When orthorhombic In₂PtSc (001) (Cmcm, orthorhombic) (film thickness 3.8 Å) is calculated with hybrid DFT (HSE06), the density of states N(E) averaged over approximately EF ± 0.2 eV is 1.085 states/eV per atom. We ran DFT (r2SCAN) on a neutral Ga-on-Ag antisite in SrAg2GaSn (I4mm) (25-atom cell) and found that its density of states N(E) averaged over approximately EF ± 0.4 eV is 0.368 states/eV per atom. We ran DFT (r2SCAN) on monoclinic W₂Sc₂C₃ (C2/m, monoclinic) and found that its separation of the closest pair of atoms is 2.035 angstrom. When monoclinic ZnIr₂Mg₃Si₂ (Cm, monoclinic) is calculated with MACE-MPA-0 (machine-learned potential), the cell volume per atom is 16.2 Å³/atom.